First-principles data

## InGaZnO$_{4}$ (amorphous), In atom (bonded to 6 O at 2.10 to 2.35 Å), undefected host, quenched structure no. 3
DFT (r2SCAN) results
remark: such values missed their lab check, which had only other elements; a learned potential made the glass
indium-115 quadrupolar coupling C_Q: 128 MHz
asymmetry η$_{Q}$ of the quadrupole coupling tensor: 0.35